DFT results

Zn3BeSe4 (P-43m, cubic) | hybrid DFT (HSE06) | volume: 21.5 Å³ per atom
Lu4Y2MgNi2 (Immm, orthorhombic) | DFT (r2SCAN) | volume: 24.2 Å³ per atom